Relaxed structures from a DFT study of these cases:
- B on Si's site with added H near the interface of nitrided SiO2 on the polar faces of 4H-SiC
- B on Si's site near the interface of nitrided SiO2 on the polar faces of 4H-SiC

They can include metastable forms and reference structures, such as a clean host or a free molecule. Learned potentials proposed many of the starting structures, and made any amorphous part.

A periodic cell (BC83H4N13O62Si121, charge -2), relaxed in r2SCAN:
284
Lattice="11.0972 0 0 -0.4268 11.089 0 -0.4669 -0.38 26.8402" pbc="T T T"
C 7.978 0.704 0.534
C 2.019 2.062 0.711
C 3.284 7.291 0.694
C 0.203 7.952 0.691
C 10.122 2.942 0.795
C 6.333 6.52 0.758
N 4.995 1.383 0.913
C 1.209 5.062 0.855
N 8.368 8.786 0.877
N 5.4 9.566 0.853
N 2.44 10.255 0.929
N 10.536 10.97 0.884
N 7.086 3.613 0.964
N 4.187 4.289 0.96
N 9.242 5.828 0.998
Si 9.721 1.135 1.311
Si 5.024 7.857 1.292
Si 1.993 8.555 1.335
Si 10.033 9.295 1.297
Si 7.098 10.009 1.258
Si 1.564 0.328 1.357
Si 6.677 1.902 1.353
Si 3.749 2.596 1.361
Si 0.759 3.337 1.428
Si 8.771 4.134 1.437
Si 5.833 4.783 1.435
Si 2.939 5.516 1.428
Si 8.04 7.083 1.405
Si 4.137 10.759 1.362
Si -0.164 6.249 1.47
C 1.572 0.381 3.238
C 9.676 1.135 3.211
C 6.705 1.859 3.236
C 4.989 7.777 3.203
C 1.99 8.499 3.222
C 10.117 9.241 3.203
C 7.122 10.032 3.184
C 4.138 10.735 3.241
C 3.708 2.597 3.251
C 0.741 3.338 3.289
C 8.823 4.092 3.298
C 5.848 4.834 3.297
C 2.876 5.567 3.292
C -0.124 6.291 3.314
C 7.972 7.061 3.275
Si 8.833 10.489 3.84
Si 6.272 0.144 3.872
Si 3.288 0.871 3.883
Si 0.293 1.607 3.874
Si 8.401 2.356 3.882
Si 5.428 3.089 3.897
Si 2.45 3.832 3.906
Si 10.54 4.565 3.917
Si 7.553 5.33 3.924
Si 4.577 6.067 3.903
Si 1.586 6.79 3.904
Si 9.687 7.537 3.905
Si 6.695 8.302 3.859
Si 3.706 9.01 3.859
Si 0.718 9.737 3.866
C 8.841 10.478 5.75
C 6.285 0.137 5.774
C 3.298 0.873 5.77
C 0.305 1.605 5.761
C 8.416 2.35 5.777
C 5.441 3.095 5.783
C 2.453 3.832 5.792
C 10.551 4.568 5.796
C 7.559 5.324 5.805
C 4.582 6.062 5.794
C 1.591 6.786 5.792
C 9.689 7.532 5.789
C 6.699 8.281 5.77
C 3.714 9.004 5.769
C 0.73 9.733 5.756
Si 1.587 0.369 6.37
Si 9.696 1.112 6.385
Si 6.711 1.858 6.414
Si 3.735 2.595 6.403
Si 0.737 3.33 6.399
Si 8.836 4.082 6.405
Si 5.854 4.823 6.423
Si 2.877 5.561 6.416
Si -0.125 6.303 6.41
Si 7.981 7.05 6.419
Si 4.996 7.786 6.418
Si 2.005 8.512 6.414
Si 10.124 9.254 6.403
Si 7.133 9.998 6.404
Si 4.146 10.734 6.405
C 1.585 0.366 8.238
C 9.692 1.109 8.264
C 6.709 1.861 8.31
C 3.736 2.603 8.283
C 0.733 3.336 8.277
C 8.825 4.091 8.282
C 5.842 4.824 8.318
C 2.874 5.566 8.301
C -0.132 6.306 8.293
C 7.979 7.051 8.318
C 4.988 7.783 8.314
C 1.999 8.512 8.309
C 10.12 9.259 8.296
C 7.123 9.997 8.305
C 4.139 10.734 8.301
Si -0.112 -0.104 8.915
Si 7.995 0.629 8.938
Si 4.996 1.367 8.938
Si 2.033 2.077 8.867
Si 10.096 2.838 8.864
Si 7.129 3.593 8.936
Si 1.161 5.084 8.898
Si 9.265 5.808 8.932
Si 6.267 6.553 8.949
Si 0.292 8.025 8.944
Si 8.415 8.783 8.947
Si 2.428 10.238 8.936
Si 4.134 4.323 8.955
Si 3.279 7.291 8.962
Si 5.41 9.505 8.955
C 2.014 1.952 10.733
C 10.089 2.837 10.72
C 0.009 -0.066 10.818
C 8.016 0.636 10.84
C 4.993 1.368 10.844
C 7.133 3.6 10.835
C 1.16 5.071 10.767
C 9.266 5.806 10.837
C 8.427 8.802 10.848
C 2.332 10.317 10.849
C 4.121 4.31 10.87
C 6.264 6.555 10.851
C 3.257 7.296 10.874
C 0.278 8.016 10.86
C 5.387 9.507 10.864
B 1.591 0.379 10.971
Si 0.745 3.268 11.17
Si 9.772 1.133 11.438
Si 6.709 1.87 11.444
Si 8.867 4.063 11.435
Si 7.991 7.062 11.441
Si 3.661 2.553 11.473
Si 5.848 4.819 11.477
Si 2.832 5.546 11.492
Si -0.119 6.271 11.482
Si 4.966 7.771 11.501
Si 1.963 8.556 11.495
Si 10.161 9.323 11.477
Si 7.116 10.013 11.463
Si 4.077 10.745 11.479
H 1.563 0.402 12.788
C 0.747 3.282 12.906
C 6.689 1.885 13.321
C 7.998 7.062 13.315
C 9.745 1.175 13.351
C 3.678 2.593 13.415
C 8.902 4.055 13.359
C 5.898 4.831 13.398
C 2.821 5.508 13.439
C -0.13 6.253 13.438
C 4.963 7.73 13.432
C 1.948 8.506 13.406
C 10.133 9.318 13.414
C 7.112 10.015 13.361
C 4.113 10.729 13.399
C 1.571 0.43 13.914
Si 8.418 2.359 13.918
Si 2.21 3.742 13.912
Si -0.371 4.39 13.889
Si 7.657 5.329 13.923
Si 3.67 8.988 13.947
Si 8.819 10.557 13.947
Si 6.254 0.165 13.958
Si 0.338 1.863 14.027
Si 5.425 3.124 13.993
Si 9.683 7.583 13.961
Si 6.695 8.269 13.98
Si 3.349 0.897 14.145
Si 4.549 5.97 14.054
Si 1.557 6.732 14.085
Si 0.707 9.726 14.194
C 0.707 3.374 15.233
H 6.715 8.256 15.464
O 8.42 2.195 15.57
O 7.928 5.44 15.551
O 3.479 8.908 15.584
O 8.595 10.734 15.599
N 6.347 0.413 15.716
O 4.553 5.688 15.707
N 9.516 7.746 15.691
O 3.707 0.988 15.758
N 5.424 3.12 15.767
N 1.616 6.75 15.888
N 0.739 9.367 15.93
Si 7.97 0.755 16.195
Si 5.144 1.49 16.34
H 0.682 3.396 16.321
Si 2.142 8.376 16.332
Si 8.974 6.296 16.436
Si 5.016 4.502 16.73
O 10.328 5.41 16.748
Si -0.629 8.718 16.757
Si 0.596 6.21 17.198
O 6.106 5.173 17.744
O 7.967 0.875 17.781
O 3.91 3.926 17.824
O 8.217 6.763 17.762
O 0.011 7.624 17.79
O 2.625 8.324 17.858
O 9.726 9.631 17.879
O 5.022 1.565 17.967
Si 6.869 6.352 18.532
O 1.154 5.609 18.631
O 5.958 7.684 18.694
O 0.301 0.612 18.802
Si 4.025 2.596 18.755
O 2.561 1.934 18.932
Si 10.01 10.457 19.23
Si 7.638 0.402 19.278
O 6.053 10.345 19.329
Si 2.487 8.809 19.374
O 2.079 10.373 19.353
Si 1.746 0.702 19.538
Si 5.552 8.844 19.748
O 9.023 -0.199 19.82
O 7.424 5.82 19.949
Si 0.677 6.353 20.033
O 3.965 8.78 20.023
O 7.398 1.749 20.137
O 10.133 6.216 20.13
O 1.449 7.804 20.124
O 4.597 2.852 20.237
O -0.376 9.797 20.57
Si 8.794 5.529 20.762
O 8.915 3.899 20.872
O 1.437 0.85 21.138
O 6.258 8.447 21.141
Si 7.905 2.715 21.347
O 1.171 5.623 21.4
Si 5.112 2.631 21.749
Si 0.216 10.679 21.823
O 6.537 3.393 21.911
O 5.426 1.082 22.137
O 8.561 6.149 22.225
O 7.611 10.421 22.165
O 8.64 1.838 22.495
Si 6.613 9.208 22.507
O 10.533 0.074 22.757
O 3.972 3.124 22.763
O 1.266 9.912 22.788
Si 8.975 0.335 23.008
Si 1.271 5.779 23.004
O 5.303 9.817 23.22
O 2.315 6.933 23.432
Si 5.28 0.245 23.52
Si 7.719 6.609 23.506
O 7.326 8.164 23.466
O 1.821 4.378 23.561
O 6.388 5.701 23.66
O -0.123 6.124 23.728
O 3.719 0.234 23.852
Si 3.172 3.664 24.052
Si 2.036 10.368 24.152
O 8.627 0.012 24.568
O 4.574 7.319 24.631
O 6.151 0.869 24.748
O 4.193 4.683 24.778
Si 5.284 5.871 24.824
O 8.625 6.532 24.816
Si 2.981 7.527 24.777
O 2.577 9.067 24.911
O 1.497 0.14 25.103
O 2.639 2.527 25.062
Si 10.116 6.048 25.108
O -0.061 2.158 25.198
O 8.269 2.366 25.331
O 9.972 4.462 25.442
Si 7.602 0.865 25.522
Si 1.411 1.653 25.691
Si 9.728 2.908 25.829
O 2.534 6.708 26.105
O -0.292 7.149 26.11
O 6.112 5.9 26.195
H 0.789 4.691 26.605

A periodic cell (BC83H4N13O62Si121, charge -1, net moment 1 μB), relaxed in r2SCAN:
284
Lattice="11.0972 0 0 -0.4268 11.089 0 -0.4669 -0.38 26.8402" pbc="T T T"
C 7.98 0.696 0.544
C 2.021 2.053 0.714
C 3.28 7.283 0.701
C 0.203 7.941 0.69
C 10.124 2.934 0.797
C 6.333 6.51 0.759
N 4.996 1.37 0.924
C 1.209 5.051 0.865
N 8.367 8.779 0.887
N 5.396 9.559 0.868
N 2.442 10.242 0.942
N 10.537 10.964 0.897
N 7.087 3.602 0.971
N 4.185 4.277 0.975
N 9.244 5.818 1.004
Si 9.723 1.129 1.313
Si 5.019 7.847 1.291
Si 1.987 8.544 1.341
Si 10.039 9.282 1.301
Si 7.095 10 1.26
Si 1.57 0.317 1.366
Si 6.672 1.896 1.355
Si 3.75 2.581 1.371
Si 0.757 3.326 1.431
Si 8.77 4.13 1.435
Si 5.834 4.77 1.442
Si 2.936 5.508 1.435
Si 8.041 7.069 1.409
Si 4.13 10.751 1.37
Si -0.165 6.242 1.471
C 9.675 1.127 3.212
C 6.699 1.849 3.242
C 4.984 7.766 3.203
C 1.985 8.49 3.234
C 10.118 9.23 3.21
C 7.119 10.022 3.184
C 1.569 0.371 3.252
C 3.703 2.583 3.263
C 0.739 3.326 3.294
C 8.825 4.082 3.297
C 5.847 4.82 3.304
C 2.874 5.557 3.299
C -0.125 6.278 3.319
C 7.971 7.049 3.278
C 4.132 10.727 3.253
Si 8.827 10.479 3.847
Si 6.266 0.133 3.886
Si 3.277 0.862 3.904
Si 0.293 1.597 3.892
Si 8.396 2.348 3.889
Si 5.415 3.082 3.907
Si 2.445 3.821 3.924
Si 10.541 4.552 3.931
Si 7.548 5.319 3.926
Si 4.575 6.055 3.914
Si 1.584 6.781 3.919
Si 9.682 7.527 3.907
Si 6.691 8.29 3.866
Si 3.701 9 3.876
Si 0.714 9.732 3.881
C 8.824 10.47 5.746
C 6.263 0.131 5.783
C 3.276 0.865 5.795
C 0.29 1.598 5.778
C 8.398 2.347 5.772
C 5.418 3.085 5.792
C 2.44 3.827 5.804
C 10.545 4.556 5.808
C 7.548 5.313 5.802
C 4.572 6.056 5.797
C 1.582 6.787 5.807
C 9.678 7.519 5.784
C 6.686 8.274 5.77
C 3.702 8.999 5.78
C 0.717 9.728 5.774
Si 1.568 0.361 6.417
Si 9.672 1.106 6.383
Si 6.696 1.854 6.418
Si 3.714 2.591 6.432
Si 0.733 3.32 6.427
Si 8.826 4.074 6.411
Si 5.842 4.814 6.429
Si 2.869 5.556 6.429
Si -0.134 6.293 6.419
Si 7.969 7.037 6.42
Si 4.986 7.778 6.427
Si 2 8.513 6.441
Si 10.103 9.239 6.401
Si 7.117 9.991 6.409
Si 4.127 10.724 6.432
C 9.662 1.105 8.245
C 1.553 0.351 8.294
C 6.696 1.861 8.299
C 3.717 2.591 8.306
C 0.74 3.317 8.307
C 8.824 4.079 8.28
C 5.839 4.811 8.313
C 2.873 5.558 8.302
C -0.136 6.298 8.29
C 7.97 7.029 8.306
C 4.984 7.773 8.313
C 2 8.52 8.339
C 10.097 9.232 8.275
C 7.113 9.987 8.297
C 4.121 10.727 8.325
Si 7.969 0.625 8.93
Si 10.092 2.825 8.872
Si 7.127 3.586 8.941
Si 1.161 5.079 8.903
Si 9.264 5.795 8.935
Si 6.261 6.537 8.95
Si 8.395 8.757 8.935
Si 10.498 10.96 8.892
Si 4.993 1.365 8.955
Si 2.03 2.038 8.953
Si 4.135 4.316 8.967
Si 3.278 7.281 8.969
Si 0.285 8.018 8.955
Si 5.405 9.495 8.96
Si 2.403 10.257 9.017
C 10.093 2.818 10.719
C 10.356 10.922 10.736
C 7.955 0.632 10.824
C 5.012 1.377 10.838
C 2.071 1.973 10.818
C 7.146 3.597 10.834
C 1.172 5.075 10.758
C 9.276 5.793 10.834
C 6.267 6.536 10.842
C 8.385 8.748 10.825
C 4.148 4.324 10.869
C 3.268 7.29 10.87
C 0.279 8.014 10.86
C 5.407 9.487 10.854
C 2.398 10.311 10.931
H 0.675 0.129 11.103
Si 0.762 3.271 11.165
Si 9.668 1.132 11.42
Si 6.697 1.874 11.448
Si 8.879 4.056 11.441
Si 7.981 7.031 11.437
Si 3.704 2.567 11.5
Si 5.864 4.815 11.484
Si 2.848 5.542 11.495
Si -0.108 6.263 11.491
Si 4.982 7.757 11.495
Si 1.979 8.551 11.498
Si 10.083 9.249 11.458
Si 7.11 9.992 11.452
Si 4.126 10.755 11.493
B 2.19 0.554 11.733
C 0.76 3.337 12.884
C 9.751 1.166 13.315
C 6.71 1.886 13.322
C 8.017 7.058 13.303
C 7.137 10.007 13.343
C 1.676 0.437 13.417
C 3.728 2.642 13.408
C 8.923 4.051 13.361
C 5.927 4.838 13.402
C 2.839 5.513 13.435
C -0.111 6.253 13.448
C 4.985 7.723 13.42
C 1.989 8.495 13.379
C 10.137 9.318 13.366
C 4.186 10.71 13.379
Si 0.414 1.813 13.856
Si 8.44 2.356 13.922
Si 2.239 3.739 13.906
Si -0.35 4.374 13.91
Si 7.684 5.333 13.927
Si 9.701 7.592 13.947
Si 3.711 8.994 13.934
Si 8.835 10.555 13.931
Si 6.288 0.157 13.958
Si 3.377 0.899 13.988
Si 5.451 3.137 14.004
Si 6.717 8.265 13.97
Si 0.754 9.789 14.022
Si 4.568 5.966 14.056
Si 1.585 6.747 14.078
C 0.756 3.284 15.198
O 7.974 5.463 15.547
H 6.73 8.256 15.452
O 3.687 0.978 15.637
O 8.435 2.192 15.567
O 3.513 8.949 15.562
O 8.594 10.738 15.576
N 6.346 0.411 15.708
O 4.572 5.683 15.704
N 9.525 7.793 15.664
N 5.429 3.109 15.773
N 0.75 9.467 15.798
N 1.647 6.824 15.865
Si 7.968 0.757 16.191
Si 5.096 1.467 16.299
H 0.737 3.254 16.288
Si 2.141 8.473 16.279
Si 9.01 6.34 16.427
Si 5.04 4.499 16.732
O 10.379 5.466 16.713
Si -0.602 8.808 16.679
Si 0.629 6.289 17.173
O 6.146 5.181 17.722
O 0.045 7.719 17.72
O 7.97 0.875 17.776
O 3.943 3.94 17.839
O 8.251 6.787 17.757
O 2.588 8.472 17.818
O 9.773 9.711 17.824
O 4.939 1.522 17.925
Si 6.9 6.361 18.516
O 1.175 5.686 18.607
O 5.982 7.69 18.683
O 0.306 0.662 18.829
Si 4.025 2.597 18.752
O 2.539 2.007 18.985
Si 10.029 10.483 19.212
Si 7.651 0.397 19.273
O 6.057 10.352 19.325
Si 2.485 8.876 19.358
O 2.105 10.446 19.417
Si 1.74 0.76 19.582
Si 5.557 8.848 19.731
O 9.029 -0.227 19.807
O 7.451 5.825 19.935
Si 0.698 6.399 20.021
O 3.969 8.783 19.984
O 7.429 1.744 20.139
O 10.155 6.236 20.124
O 1.453 7.856 20.1
O 4.648 2.821 20.224
O -0.36 9.815 20.553
Si 8.818 5.535 20.75
O 8.941 3.905 20.87
O 6.241 8.451 21.137
O 1.41 0.886 21.182
Si 7.936 2.716 21.342
O 1.201 5.667 21.386
Si 5.143 2.619 21.742
Si 0.215 10.679 21.824
O 6.565 3.384 21.916
O 5.446 1.073 22.149
O 8.576 6.146 22.219
O 7.591 10.433 22.163
O 8.671 1.84 22.497
Si 6.606 9.208 22.5
O 10.528 0.028 22.777
O 3.999 3.116 22.757
O 1.272 9.91 22.788
Si 8.976 0.329 23.003
Si 1.296 5.784 22.99
O 5.305 9.806 23.242
O 2.343 6.925 23.446
Si 5.282 0.237 23.526
O 1.839 4.372 23.532
Si 7.729 6.613 23.491
O 7.336 8.167 23.453
O 6.396 5.709 23.664
O -0.097 6.118 23.731
O 3.721 0.232 23.863
Si 3.187 3.66 24.034
Si 2.039 10.362 24.15
O 8.625 0.011 24.57
O 4.587 7.32 24.689
O 6.141 0.863 24.77
O 4.197 4.683 24.777
Si 5.295 5.864 24.829
O 8.637 6.534 24.806
Si 2.99 7.526 24.792
O 2.576 9.064 24.925
O 1.506 0.133 25.115
O 2.642 2.536 25.063
Si 10.126 6.046 25.094
O -0.058 2.156 25.205
O 8.265 2.364 25.345
Si 7.599 0.86 25.515
O 9.976 4.463 25.455
Si 1.42 1.652 25.681
Si 9.73 2.906 25.822
O 2.526 6.704 26.119
O -0.288 7.139 26.117
O 6.126 5.865 26.206
H 0.789 4.678 26.616

A periodic cell (BC83H4N13O62Si121, charge -1, net moment 1 μB), relaxed in r2SCAN:
284
Lattice="11.0972 0 0 -0.4268 11.089 0 -0.4669 -0.38 26.8402" pbc="T T T"
C 7.982 0.704 0.537
C 2.022 2.061 0.71
C 3.284 7.29 0.692
C 0.206 7.951 0.684
C 10.126 2.942 0.793
C 6.337 6.52 0.755
N 5.001 1.38 0.914
C 1.212 5.062 0.857
N 8.371 8.786 0.879
N 5.403 9.567 0.859
N 2.446 10.252 0.931
N 10.54 10.972 0.887
N 7.091 3.612 0.964
N 4.191 4.288 0.964
N 9.247 5.827 1
Si 9.725 1.135 1.307
Si 6.677 1.905 1.347
Si 5.024 7.856 1.285
Si 1.992 8.553 1.33
Si 10.041 9.291 1.294
Si 7.101 10.007 1.254
Si 1.573 0.325 1.357
Si 3.755 2.592 1.361
Si 0.762 3.336 1.424
Si 8.772 4.139 1.431
Si 5.838 4.78 1.435
Si 2.941 5.516 1.426
Si 8.045 7.079 1.405
Si 4.136 10.759 1.359
Si -0.161 6.253 1.465
C 1.575 0.38 3.239
C 9.678 1.135 3.205
C 6.707 1.858 3.234
C 4.99 7.775 3.197
C 1.991 8.498 3.222
C 10.12 9.241 3.202
C 7.125 10.031 3.179
C 4.14 10.734 3.24
C 3.71 2.595 3.251
C 0.743 3.338 3.285
C 8.827 4.091 3.294
C 5.852 4.832 3.298
C 2.88 5.566 3.289
C -0.122 6.29 3.311
C 7.976 7.06 3.275
Si 8.833 10.489 3.843
Si 6.274 0.143 3.876
Si 3.286 0.872 3.884
Si 0.295 1.608 3.877
Si 8.402 2.356 3.887
Si 5.425 3.092 3.897
Si 2.451 3.831 3.91
Si 10.543 4.564 3.92
Si 7.553 5.331 3.924
Si 4.579 6.065 3.907
Si 1.588 6.788 3.906
Si 9.687 7.539 3.905
Si 6.696 8.3 3.862
Si 3.707 9.009 3.863
Si 0.718 9.739 3.866
C 8.833 10.481 5.748
C 6.276 0.14 5.773
C 3.291 0.876 5.769
C 0.297 1.609 5.759
C 8.407 2.354 5.776
C 5.433 3.097 5.782
C 2.446 3.836 5.791
C 10.544 4.572 5.795
C 7.553 5.327 5.803
C 4.576 6.065 5.793
C 1.585 6.789 5.792
C 9.684 7.535 5.787
C 6.692 8.285 5.769
C 3.708 9.007 5.767
C 0.723 9.736 5.755
Si 1.58 0.372 6.374
Si 9.689 1.115 6.387
Si 6.704 1.861 6.417
Si 3.728 2.599 6.405
Si 0.73 3.334 6.401
Si 8.831 4.085 6.407
Si 5.848 4.825 6.425
Si 2.871 5.564 6.419
Si -0.13 6.305 6.412
Si 7.976 7.053 6.421
Si 4.989 7.788 6.42
Si 2 8.515 6.416
Si 10.118 9.257 6.404
Si 7.126 10.002 6.407
Si 4.139 10.736 6.407
C 1.582 0.367 8.235
C 9.689 1.111 8.26
C 6.706 1.864 8.309
C 3.734 2.604 8.278
C 0.73 3.338 8.273
C 8.823 4.092 8.28
C 5.841 4.825 8.314
C 2.871 5.566 8.299
C -0.135 6.307 8.29
C 7.977 7.052 8.314
C 4.986 7.785 8.312
C 1.998 8.514 8.306
C 10.118 9.259 8.291
C 7.122 9.999 8.303
C 4.138 10.735 8.298
Si -0.114 -0.103 8.917
Si 7.994 0.632 8.939
Si 4.993 1.369 8.94
Si 2.031 2.078 8.868
Si 10.095 2.839 8.865
Si 7.127 3.595 8.938
Si 1.158 5.085 8.899
Si 9.263 5.809 8.934
Si 6.265 6.554 8.949
Si 0.29 8.026 8.947
Si 8.415 8.784 8.946
Si 2.424 10.241 8.941
Si 4.133 4.323 8.954
Si 3.277 7.291 8.963
Si 5.408 9.507 8.955
C 2.015 1.959 10.726
C 10.088 2.838 10.717
C 0.002 -0.067 10.812
C 8.015 0.637 10.839
C 4.993 1.369 10.842
C 7.134 3.6 10.833
C 1.159 5.072 10.764
C 9.266 5.806 10.835
C 6.265 6.554 10.847
C 8.427 8.802 10.844
C 2.339 10.312 10.845
C 4.121 4.31 10.867
C 3.258 7.296 10.873
C 0.277 8.016 10.858
C 5.387 9.507 10.862
B 1.589 0.381 11.003
Si 0.746 3.268 11.169
Si 9.773 1.134 11.437
Si 6.707 1.871 11.446
Si 8.866 4.064 11.435
Si 7.991 7.062 11.441
Si 3.658 2.553 11.473
Si 5.849 4.819 11.478
Si 2.832 5.546 11.492
Si -0.12 6.273 11.483
Si 4.969 7.769 11.5
Si 1.959 8.557 11.494
Si 10.162 9.324 11.477
Si 7.116 10.013 11.462
Si 4.076 10.749 11.477
H 1.561 0.408 12.777
C 0.743 3.285 12.904
C 9.742 1.176 13.348
C 6.686 1.887 13.32
C 7.996 7.064 13.311
C 3.675 2.596 13.413
C 8.9 4.056 13.357
C 5.895 4.834 13.394
C 2.819 5.51 13.434
C -0.132 6.255 13.438
C 4.96 7.732 13.428
C 1.949 8.509 13.403
C 10.13 9.321 13.412
C 7.111 10.017 13.356
C 4.111 10.729 13.396
C 1.567 0.434 13.917
Si 8.416 2.359 13.921
Si 2.207 3.743 13.91
Si -0.372 4.392 13.893
Si 7.655 5.331 13.922
Si 6.254 0.166 13.96
Si 0.339 1.863 14.025
Si 5.422 3.128 13.994
Si 9.678 7.587 13.963
Si 6.694 8.271 13.979
Si 3.669 8.989 13.953
Si 8.818 10.559 13.95
Si 3.343 0.898 14.145
Si 4.546 5.97 14.055
Si 1.557 6.733 14.086
Si 0.706 9.732 14.195
C 0.705 3.377 15.23
O 7.928 5.443 15.547
H 6.711 8.26 15.461
O 8.421 2.196 15.57
O 3.477 8.91 15.585
O 8.594 10.735 15.598
N 6.347 0.416 15.713
O 4.551 5.687 15.703
N 9.511 7.749 15.688
O 3.712 0.991 15.752
N 5.424 3.123 15.765
N 1.617 6.749 15.883
N 0.737 9.363 15.924
Si 7.97 0.756 16.198
Si 5.145 1.493 16.342
H 0.681 3.398 16.319
Si 2.14 8.375 16.334
Si 8.973 6.297 16.437
Si 5.015 4.504 16.732
O 10.328 5.41 16.738
Si -0.63 8.719 16.758
Si 0.595 6.207 17.196
O 6.108 5.175 17.74
O 7.965 0.874 17.783
O 3.911 3.926 17.823
O 8.218 6.763 17.763
O 0.01 7.622 17.784
O 2.626 8.315 17.858
O 9.729 9.634 17.878
O 5.024 1.567 17.967
Si 6.87 6.352 18.534
O 1.155 5.606 18.626
O 5.957 7.683 18.695
O 0.298 0.616 18.809
Si 4.024 2.597 18.756
O 2.562 1.932 18.931
Si 10.009 10.456 19.232
Si 7.636 0.398 19.28
O 6.049 10.344 19.329
O 2.073 10.369 19.342
Si 2.486 8.806 19.373
Si 1.747 0.7 19.537
Si 5.55 8.843 19.748
O 9.02 -0.207 19.821
O 7.427 5.818 19.95
Si 0.681 6.348 20.03
O 3.962 8.78 20.024
O 7.398 1.743 20.142
O 10.138 6.21 20.131
O 1.448 7.801 20.123
O 4.596 2.85 20.239
O -0.376 9.795 20.572
Si 8.797 5.523 20.759
O 8.918 3.895 20.872
O 1.448 0.841 21.141
O 6.255 8.447 21.142
Si 7.908 2.712 21.347
O 1.181 5.618 21.397
Si 5.115 2.629 21.748
Si 0.22 10.675 21.822
O 6.54 3.389 21.915
O 5.423 1.08 22.142
O 8.566 6.142 22.226
O 7.613 10.419 22.17
O 8.642 1.838 22.5
Si 6.614 9.205 22.506
O 10.54 0.074 22.76
O 3.978 3.123 22.768
O 1.265 9.906 22.795
Si 8.981 0.334 23.003
Si 1.282 5.775 22.998
O 5.307 9.813 23.23
O 2.333 6.922 23.435
Si 5.279 0.241 23.521
Si 7.722 6.608 23.5
O 7.327 8.161 23.467
O 1.823 4.374 23.569
O 6.39 5.7 23.664
O -0.111 6.127 23.727
O 3.72 0.226 23.866
Si 3.178 3.664 24.053
Si 2.036 10.36 24.155
O 8.636 0.015 24.57
O 4.582 7.319 24.666
O 6.149 0.866 24.756
O 4.195 4.683 24.788
Si 5.29 5.867 24.827
O 8.628 6.53 24.814
Si 2.985 7.522 24.78
O 2.571 9.058 24.922
O 1.501 0.133 25.115
O 2.647 2.528 25.071
Si 10.121 6.05 25.096
O -0.057 2.158 25.201
O 8.267 2.369 25.339
Si 7.604 0.865 25.51
O 9.98 4.466 25.45
Si 1.417 1.651 25.683
Si 9.731 2.91 25.82
O 2.53 6.701 26.11
O -0.289 7.148 26.11
O 6.125 5.883 26.201
H 0.792 4.689 26.607
